Calculated properties

We ran vdW-DF-cx on F1 I2 La1 (R3m) (remark: without LO-TO splitting) and found that its ω$_{max}$(Γ) is 269 1/cm.